First-principles data

ordered Zr0.5Ti0.5S2 (P-3m1, No. 164), -1.5% biaxial strain in the (0001) plane
functional: r2SCAN+rVV10
volume: 20.6 Å³/atom

TiPdRhGa (I-4m2, No. 119)
functional: hybrid DFT (HSE06)
volume: 14.3 Å³/atom

BaIr2Co (R3m, No. 160)
functional: DFT-PBEsol
volume: 22.1 Å³/atom

ordered Hg0.4Cd0.6S (R3m, No. 160)
functional: hybrid DFT (HSE06)
volume: 25.7 Å³/atom

AlPdGa (P-6m2)
functional: WC
volume: 15.3 Å³/atom

LaNi (Cmcm, No. 63)
functional: vdW-DF
volume: 23.6 Å³/atom

Cd2HgSe2S (Cm, No. 8)
functional: DFT-PBEsol
volume: 27.2 Å³/atom

LiBC4As4 (P-43m)
functional: DFT-PBEsol
volume: 30.0 Å³/atom

Ta2MoRh (P4/mmm, No. 123)
functional: hybrid DFT (HSE06)
volume: 16.2 Å³/atom

TiMoReS6 (Cm), at 4.5 GPa
functional: r2SCAN+D3(BJ)
volume: 16.6 Å³/atom

MgHg3S2Te2 (R3m, No. 160), -1% biaxial strain in the (0001) plane
functional: DFT-PBEsol
volume: 29.1 Å³/atom

Sn4Si3C (P3m1, No. 156), +0.75% biaxial strain in the (0001) plane
functional: DFT (r2SCAN)
volume: 24.7 Å³/atom